compound, method, work of separation [J/m²], shortest distance across [Å], interface dipole [eV]
cubic Rb₂Se(111) on top of HfO₂(011) (Pbca), r2SCAN+rVV10, 1.13, 2.57, -2.17